Calculations on a two-dimensional structure of Mn2Ga2Se5 (two layers, parallel, Se over Ga) with DFT (r2SCAN) (remark: doubtful) yield a spin polarization near the Fermi level of 72.11 %.
Calculations on HfCrCu6 in #123 (1 + 1 superlattice) with rMS-RPBEl yield a magnetization M of 0.6 μ_B/atom.
With PET-OMAD-S (machine-learned potential), we obtain for RbInAsH in #186 a volume of 26 Å3/atom.
With DFT-PBEsol, we obtain for Cr3Si-type V3Au a density of states within about 0.4 eV of the Fermi energy of 1.397 states/eV per atom.